Calculated properties

formula & system & method & remark & Bader effective charge of the La being attacked [e] & AIM charge on the departing oxygen atom [e] & atoms-in-molecules (AIM) net charge of the molecule's attacking hydrogen [e] & Bader charge of the transferred hydrogen [e] \\
\hline
amorphous LaAlO3 & reaction La-O + H2 → La-H + H-O of one molecule with one La-O bond, at one 2.4 Å bond picked for a low transition state, with the attacked La bonded to 7 O, and the leaving O to 1 Al and 2 La at angles of 102° and 125° to the bond, at the transition state & r²SCAN+rVV10 & a learned potential made the glass & 2.18 & -1.47 & -0.33 & 0.27 \\